First-principles data

fluorinated monoclinic ZrO2(-111), with 18.0 F per nm², reaction Zr(OCH3)2* + F* + CH3OH(g) → Zr(OCH3)3* + HF(g) at a top Zr atom (originally bonded to 6 F; already out on the surface, 6.4 Å from its lattice site), in a rebuilt form of the surface, 1.33 nm² cell / RPBE//r²SCAN+rVV10 (remark: not checked against measurements; includes a rearrangement of the surface; the surface has many rebuilt forms, and lower ones may exist; the surface is metastable, as it has a lower form) / energy of reaction for ligand uptake: 0.50 eV